DFT results

Task: estimate the HSE06-D3(BJ)//r2SCAN+rVV10 with a ωB97M-V cluster correction result for the etch step (*Si)(*SiH)2SiH + HCl(g) → (*Si)(*SiH)2SiCl + H2(g) (HCl replacing H) on (110) surface of silicon with every outermost atom terminated by a single hydrogen atom (1.25 nm² surface cell) (remark: not checked against measurements; includes a rearrangement after desorption).
Answer: E_des of the gaseous product -0.70 eV

Task: estimate the HSE06-D3(BJ)//r2SCAN+rVV10 result for the reaction BH2* + H* → BH* + H2(g) (elimination from an adsorbed fragment; the group's H leaves with the other site's H) at the two atoms of one dimer (Ge-BH2 and Ge-H) on otherwise H-saturated Si(001)(2×1) (2.36 nm² surface cell) (remark: not checked against measurements; other bonds change too; the surface rearranged as it relaxed).
Answer: energy required to desorb the gaseous product 0.05 eV

Q: What does RPBE//r2SCAN+rVV10 give for the etch step (*N)2(*NH)SiF + HF(g) + H2O(g) → (*N)(*NH)SiF2 + *NH + H2O(g) (HF breaking the Si-N back bond (to *N), with H2O as the proton's relay) on amorphous Si3N4 slab bearing 4.3 NH2 and 4.3 NH per square nanometer of surface (reacting Si: initial d(Si-F) = 1.61 Å, d(Si-N) = 1.70, 1.78, 1.82 Å, 1.78 Å bond broken, 1.16 nm² supercell) (remark: not checked against measurements; a better way to the gas may need less; its edge-sharing tetrahedra may be unusually reactive; one patch of a glass that a learned potential made; one site of one small amorphous model; the surface is metastable, as it has a lower form)?
A: The E_des of the gaseous product is 0.23 eV.

Q: What does RPBE//r2SCAN+rVV10 give for the etch step (*O)3Si(OCH3) + HF(g) + H2O(g) → (*O)2SiF(OCH3) + *OH + H2O(g) (HF breaking the Si-O back bond, with H2O as the proton's relay) on α-cristobalite SiO2(101) slab terminated by 4.9 single Si–OH groups per nm² of surface (1.63 nm² surface cell) (remark: not checked against measurements; a better way to the gas may need less; the product is barely a minimum)?
A: The E_des of the gaseous product is 0.15 eV.

Task: estimate the HSE06-D3(BJ)//r2SCAN+rVV10 result for the reaction Mo(C6H6)2 → Mo(C6H6)* + C6H6 on OH-terminated amorphous HfO2 (6.7 OH nm⁻²) (1.19 nm² supercell) (remark: not checked against measurements; its electronic state is in doubt; one patch of a glass that a learned potential made).
Answer: energy of desorption of the volatile product 0.65 eV

Q: What does r2SCAN+rVV10 give for the etch step *Ir + *F → IrF(g) (the Ir is an adatom, and takes F from the terrace) on (111) surface of iridium carrying 1.0 F per nm² on the terrace (1.02 nm² surface cell) (remark: not checked against measurements; the open-shell product is less sure)?
A: The E_des(product) is 4.94 eV and the E_des (from the most stable adsorbed form found) is 6.20 eV.

Q: What does RPBE//r2SCAN+rVV10 give for the etch step *Sr + *OH + HF(g) → *Sr-F + H2O(g) (HF turning OH into H2O, with its F going to Sr) on hydroxylated tetragonal SrTiO3(001), SrO-ended, with 3.3 OH that bridge two Sr and 3.3 lattice OH per nm² (1.21 nm² surface cell) (remark: not checked against measurements; a better way to the gas may need less; the surface is metastable, as it has a lower form)?
A: The E_des(product) is 0.69 eV.

Q: What does rev-vdW-DF2//r2SCAN+rVV10 give for the etch step *ReBr2 + *Br → ReBr3(g) (the Re is an adatom, and takes Br from the terrace) on Re(0001) with 1.0 Br per nm² on its terrace (1.05 nm² cell) (remark: not checked against measurements; the open-shell product is less sure)?
A: The E_des(product) is 5.70 eV and the E_des (from the most stable adsorbed form found) is 5.84 eV.

Q: What does rev-vdW-DF2//r2SCAN+rVV10 give for the etch step *Ru + *Br → RuBr(g) (the Ru is an adatom, and takes Br from the terrace) on (0001) surface of ruthenium carrying 1.0 Br per nm² on the terrace (1.01 nm² surface cell) (remark: not checked against measurements; a structure isn't fully relaxed; its electronic state is in doubt; the open-shell product is less sure)?
A: The E_des(product) is 5.66 eV.

Task: estimate the RPBE//r2SCAN+rVV10 result for the reaction GeH2* → Ge* + H2(g) (elimination from an adsorbed fragment; the group's H leaves with one of its own H atoms) bridging neighbouring atoms of two dimers in one row (Ge and Ge) on otherwise clean Ge(001)-2×1 (2.56 nm² cell) (remark: not checked against measurements; includes a rearrangement after desorption; other bonds change too; the surface rearranged as it relaxed).
Answer: energy required to desorb the gaseous product -0.75 eV

Task: estimate the rev-vdW-DF2//r2SCAN+rVV10 result for the etch step *Pt + *F → PtF(g) (the Pt is an adatom, and takes F from the terrace) on (111) surface of platinum carrying 0.9 F per nm² on the terrace (1.07 nm² surface cell) (remark: not checked against measurements; its electronic state is in doubt; the open-shell product is less sure).
Answer: E_des(product) 4.67 eV

Q: What does r2SCAN+rVV10 give for the etch step *NbF3 + *F → NbF4(g) (the Nb is an adatom, and takes F from the terrace) on (110) surface of niobium carrying 3.3 F per nm² on the terrace (1.23 nm² surface cell) (remark: not checked against measurements; the open-shell product is less sure)?
A: The E_des (from the most stable adsorbed form found) is 3.80 eV.

Q: What does rev-vdW-DF2//r2SCAN+rVV10 give for the ligand transfer F* + CCl4 → Cl* + CFCl3, which hands Cl to a top Ga atom (originally bonded to 3 F and 2 O) on fluorinated β-Ga2O3(010), with 11.6 F per nm² (1.37 nm² cell) (remark: not checked against measurements; includes a rearrangement after desorption; the ligand ends on another atom; the surface is metastable, as it has a lower form)?
A: The E_des(product) is -0.09 eV.